- reaction Ir(EtCp)(cod)* + O* → Ir(cyclo[C(CH2CH2)CHCHCHCH])(cod)* + OH* on Ir(100), cod: 1,5-cyclooctadiene: r2SCAN+rVV10//rev-vdW-DF2 (remark: the same calculation in rev-vdW-DF2 missed its lab check; a lower path, on which other bonds change too, may exist) activation barrier from the separately adsorbed reactants 0.84 eV
- CHCHCH* + O* -> CHCHC* + OH* on Rh (100): r2SCAN+rVV10//rev-vdW-DF2 (remark: the same calculation in rev-vdW-DF2 missed its lab check) activation barrier from the separately adsorbed reactants 0.87 eV
- the reaction Al(CH3)2* + MoO2I2* → Al(CH3)2I* + MoO2I* on Mo(111): optB88-vdW//rev-vdW-DF2 (remark: the same calculation in rev-vdW-DF2 missed its lab check; a bond is so stretched that an adsorbate may be little more than its pieces; the barrier may be far too high, as the path may not begin at the reactant's lowest pose; the path's real top is probably higher; only an estimate, as no saddle converged) activation barrier from the separately adsorbed reactants 1.54 eV
- reaction ZrCp2* + H* → Zr(Cp)* + CpH* on Al-terminated D023-ZrAl3(110): optB88-vdW//rev-vdW-DF2 (remark: the same calculation in rev-vdW-DF2 missed its lab check; the path may rise further; only an estimate, as no saddle converged) activation barrier from the separately adsorbed reactants 1.24 eV
- CoCl₂ + SiI₃ → CoCl + SiClI₃ reaction with all species adsorbed on Co/Si-terminated CoSi₂(110): RPBE//rev-vdW-DF2 (remark: close to its periodic image, so may depend on the cell's size; only an estimate, as no saddle converged) activation barrier from the separately adsorbed reactants 1.19 eV
- the reaction MoBr2* + H* → MoBr* + HBr* on Si-terminated hexagonal MoSi2(10-11): optB88-vdW//rev-vdW-DF2 (remark: the same calculation in rev-vdW-DF2 missed its lab check) activation barrier from the separately adsorbed reactants 1.27 eV
- the reaction Hf(N(CH3)2)4* + H* → Hf(N(CH3)2)3* + HN(CH3)2* on Hf/N-terminated HfN(100): RPBE//rev-vdW-DF2 (remark: the saddle is only one stage's, and another may be higher; a lower minimum lies just before the saddle; DFT didn't follow the whole path) activation barrier from the separately adsorbed reactants 1.73 eV
- Ru(CO)₅* + O* → Ru(CO)₄* + CO₂* over Ru(0001) at an O precoverage of 10.1 per nm², simulation cell of 1.59 nm² in the surface plane: optB88-vdW//rev-vdW-DF2 (remark: the same calculation in rev-vdW-DF2 missed its lab check on clean surfaces' barriers; an adsorbed state may be short-lived; the path may rise further; only an estimate, as no saddle converged) activation barrier from the separately adsorbed reactants 1.88 eV
- elementary step H₂* + Br* → HBr* + H* on Mo₅Si₃(110) with Si termination: RPBE//rev-vdW-DF2 (remark: DFT didn't follow the whole path) activation barrier from the separately adsorbed reactants 1.47 eV
- conversion of surface-bound WO₂Cl₂ and Si(CH₃)₃ into surface-bound WO₂Cl and SiCl(CH₃)₃ on W(110): RPBE//rev-vdW-DF2 (remark: a pose with a barely broken bond is lower; an earlier saddle may be higher) activation barrier from the separately adsorbed reactants 1.44 eV
- the reaction Ti(CH3)Cl3* + Al* → Ti(CH3)Cl2* + AlCl* on Al-terminated γ-TiAl(110) precovered with 17.5 Al per nm², 1.37 nm² cell: optB88-vdW//rev-vdW-DF2 (remark: the same calculation in rev-vdW-DF2 missed its lab check on clean surfaces' barriers; only an estimate, as no saddle converged; the top lies below the separated reactants or products) activation barrier from the separately adsorbed reactants -0.03 eV
- Langmuir–Hinshelwood step acac(a) + H₂O₂(a) → Hacac(a) + OOH(a) over Co(0001), Hacac: acetylacetone (enol), acac: acetylacetonate: optB88-vdW//rev-vdW-DF2 (remark: the same calculation in rev-vdW-DF2 missed its lab check; only an estimate, as no saddle converged; a reactant or product has no intact minimum; further bonds break past the saddle) activation barrier from the separately adsorbed reactants 0.66 eV